DFT results

At the r²SCAN+rVV10 level, AlSn₂Bi in P1̄ shows a mass density of 7.52 g/cm³, an E_compound − E_competing phases of 96 meV/atom, a cohesive energy of the solid of 3.21 eV per atom and an electronic DOS g(EF) of 0.45 per eV per atom. At the r²SCAN+U level, La₄Cr₄O₁₁ in Pm shows a mass density of 6.62 g/cm³ and an E_compound − E_competing phases of 64 meV/atom. At the DFT-r2SCAN level, TiMoMnRu₃Ga₂ in Cmme shows a ΔEf of -0.42 eV per atom. According to DFT-r2SCAN, CuSc₃O₅ in Pmn2₁ has a net magnetic moment μ of 0.00 μ_B/atom. At the DFT-r2SCAN level, the (1 1 4) Mn₂Ir surface in I4₁/amd shows a workfunction of 4.48 eV. At the r²SCAN+rVV10 level, LiAsSe₂ in Pc shows a ΔEf of -0.64 eV per atom. According to r²SCAN+U+rVV10, Mn₂VI₆ in Pnnm has a ΔEf of -0.76 eV per atom. At the r²SCAN+rVV10 level, InNbRuS₅ in R3m (remark: the magnetic order is undecided) shows a net magnetic moment μ of 0.00 μ_B/atom. At the PBEsol+DMFT at 600 K, paramagnetic level, KNiO2 in P-1 (double counting: following, bands: pbesol, kelvin: 600) shows a calculated energy gap of the paramagnetic state from dynamical mean-field theory of 0.8 eV, a DMFT long-time local moment along one axis in the paramagnetic state, maximum over sites of 0.99 μB and a maximum instantaneous local moment along a single axis (DMFT) of 1.33 μB. According to DFT-HSE06, CdAlSbSe in Pca2₁ has a calculated bandgap energy of 1.67 eV. At the DFT-r2SCAN level, CaTi₅Ag in C2/m shows a mass density of 4.59 g/cm³, an E_compound − E_competing phases of 63 meV/atom, a cohesive energy of the solid of 4.08 eV per atom and an electronic DOS g(EF) of 0.65 per eV per atom. According to the RPA on the spins' coupling (on r²SCAN+U's orbitals), LiYVO₄ in Pnma (remark: too small to rank the orders) has a RPA energy difference ΔE = E(AFM) − E(FM) of -1 meV per magnetic atom. According to DFT-r2SCAN, InIrO in P4/nmm (remark: the magnetic order is undecided) has a largest atomic magnetic moment of 0.40 μB, a magnetic polarization J of 0.10 T, a Fermi-level spin polarization magnitude of 8 % and a min(E_non-FM) − EFM of 0.0 meV per magnetic atom. According to r²SCAN+rVV10, MgWMo₂Se₆ in C2/m has a net magnetic moment μ of 0.00 μ_B/atom. According to DFT-HSE06, α-MnTe in P63/mmc has a mean altermagnetic spin-splitting energy calculated with the HSE06 hybrid functional of 0.296 eV. According to r²SCAN+rVV10, Fe₃Sb₂ in R3̄m has a ΔEf of 0.06 eV per atom. According to r²SCAN+D4, Sb₂Se₂S in R3̄m has a mass density of 5.46 g/cm³ and an E_compound − E_competing phases of 25 meV/atom. At the r²SCAN+U level, Li₂Mn₂(SO₄)₃ in Pbcn shows a weak magnetisation μ0M of 1.1 mT. According to DFT-PBEsol, Ti₃Mo in Immm has a net magnetic moment μ of 0.00 μ_B/atom. According to DFT-r2SCAN, Ti₂GeWN₆ in P2₁/c has a ΔEf of -0.97 eV per atom. At the DFT-r2SCAN level, CaRuSb₂Te₆ in P2/m shows a mass density of 6.15 g/cm³, an E_compound − E_competing phases of 84 meV/atom, a cohesive energy of the solid of 3.19 eV per atom and an electronic DOS g(EF) of 0.04 per eV per atom. According to DFT-r2SCAN, KTi(CN₂)₂ in P3̄m1 has a ΔEf of -0.53 eV per atom. At the r²SCAN+rVV10 level, ZnMnCrTe3 in R3m shows a volume per atom of 25.2 A^3/atom. According to DFT-r2SCAN, Ba₂CuO₂(BO₃) in P2₁/m (no spin) has a ΔEf of -2.38 eV per atom.